| crystal | space group | case | theory | remark | result |
|---|---|---|---|---|---|
| near-interfacial V_O in model 2 of an amorphous SiO$_{2}$/InGaZnO$_{4}$ bilayer, both layers amorphous | - | 2.3 Å into the amorphous InGaZnO4 from interface 1, total charge 0, reaction: the O vacancy + H2 → 2 H on its cations | HISS | one path at one site in one model; not checked against measurements | initial-state energy relative to the isolated neutral site and gas-phase H$_{2}$ 0.38 eV; transition-state energy relative to the isolated neutral site and gas-phase H$_{2}$ 1.41 eV; final-state energy on the reaction path, measured from the unreacted neutral site and isolated H$_{2}$ -0.52 eV |
| Si | Fd-3m | ordered substitutional alloy with Ge occupying 1/2 of the Si sites, electrically neutral F-43m cell of SiGe, tensile test along [111], fully relaxed apart from the imposed strain | DFT-r2SCAN | - | ΔV/V$_{0}$ at 15% tensile strain 12.3 %; ΔV/V$_{0}$ at 17.5% tensile strain 14.5 %; ΔV/V$_{0}$ at 20% tensile strain 16.5 %; ΔV/V$_{0}$ at 22.5% tensile strain 18.9 % |
| monoclinic Hf$_{0.5}$Zr$_{0.5}$O$_{2}$, space group P21/c, with Ca on 6.25% and Nb on 12.5% of cation sites | - | fully relaxed Hf$_{13}$Zr$_{13}$Nb$_{4}$Ca$_{2}$O$_{64}$ supercell, one special quasi-random structure | DFT-HSE06 | not checked against measurements | calculated energy band gap (counting any defect levels) 4.62 eV |
| tetragonal (P42/nmc) HfO2 with La on 6.25% of the cation sites and Mo on 3.12% of the cation sites | - | stress-free, one quasi-random Hf29La2MoO64 cell | r2SCAN+rVV10 | this method missed its lab check; the tetragonal cell is distorted, and is tetragonal only on average | mean strain-clamped static permittivity, electronic plus ionic 35.3; smallest eigenvalue of the static ε$_{r}$ tensor at zero strain change 22.6; middle eigenvalue of the static dielectric tensor at fixed strain 36.2; maximum principal static dielectric constant, strain-clamped 47.2 |